Simulation summary

According to HSE06+D3(BJ), monoclinic Hf₂ZrNbS₈ (space group Pm) has a density of states within about 0.4 eV of the Fermi level of 0.223 states/eV per atom.
At the r2SCAN meta-GGA level, TiCoSn (space group Pnma) shows a density of states within about 0.4 eV of the Fermi level of 0.529 states/eV per atom.
At the HSE06 hybrid DFT level, the (11-20) surface of CsAgTeCl6 (space group P312) (10.4 Å film) shows an ionization potential of 7.11 eV.
According to r2SCAN meta-GGA, sulfur at the oxygen position in trigonal Sc₉In₃O₂ (space group P3̄m1) (sublattice concentration 1/4) has a lattice constant a of 6.396 Å, a lattice constant c of 7.860 Å, a mean distance from the doped site to its 6 nearest neighbours of 2.408 Å and a change in volume per atom of 4.013 %.